DFT results

Rh deposition on an Rh(111) substrate by thermal ALD with sequential exposures to RhH(PF3)4 and then H2O, doses: 10 Pa for 2 s then 100 Pa for 10 s, with 5 s purges by a mean-field microkinetic model on optB88-vdW//rev-vdW-DF2 (worse than guessing on published processes) (remark: this model missed its lab check; no growth of Rh, with solid Rh2P favoured; that may be false, as this functional puts deposition too far uphill; not yet steady) -> net GPC (Rh, 100 °C) 0.089 atoms/nm²